Computed values

Calculations on MgCu2Se2 [P-4m2] (-0.5% uniaxial strain along [100]) with GGA-PBEsol yield a V/N of 19.1 A^3/atom.